Computed values

r2SCAN+rVV10 gives a short-circuited W(110)/Hf0.5Zr0.5O2(001)/W(110) capacitor with a polar Pca2_1 film (8 cation planes thick, ordered alloy, bcc W strained to fit the film, abrupt single-domain model, polarization counted from cubic fluorite, with Nb in place of all the outermost cations and 1/2 O added for each outermost cation at its top interface, polarized away from the top interface, planes counted from the interface that the polarization points away from) (remark: not checked against measurements) an out-of-plane polar offset Δz(cation–anion) at cation plane 1 of 0.05 angstrom, an out-of-plane polar offset Δz(cation–anion) at cation plane 2 of 0.29 angstrom, an out-of-plane polar offset Δz(cation–anion) at cation plane 3 of 0.30 angstrom, an out-of-plane polar offset Δz(cation–anion) at cation plane 4 of 0.31 angstrom, an out-of-plane polar offset Δz(cation–anion) at cation plane 5 of 0.31 angstrom and an out-of-plane polar offset Δz(cation–anion) at cation plane 6 of 0.31 angstrom.